Simulation summary

compound, space group, method, incompressibility [GPa]
La8Ir24Ga15Bi, Cmm2, r2SCAN, 179
TiIr2, Cmmm, r2SCAN, 287
Ba2Zr7O16, R-3, r2SCAN+rVV10, 191
La3PtGe3, Imm2, r2SCAN, 72
Ca3GaO, Pm-3m, r2SCAN+rVV10, 58
YTaGe, P4/nmm, PBEsol, 115
1T-CrTe2, P-3m1, r2SCAN+U+rVV10, 39
La6Ga11TaO28, C2, r2SCAN, 138
TlAsSe3, P21, r2SCAN+rVV10, 22
Ba3Lu4O9, R3, r2SCAN, 120
TaCo6Al5, Cmmm, r2SCAN, 184
Pd8RuSe15, R3, r2SCAN+rVV10, 87
PbMgO3, R3c, r2SCAN, 135
Ru3Rh, P63/mmc, r2SCAN, 328
ThNiSi, I41md, r2SCAN, 129
LaWBO6, P21, r2SCAN, 113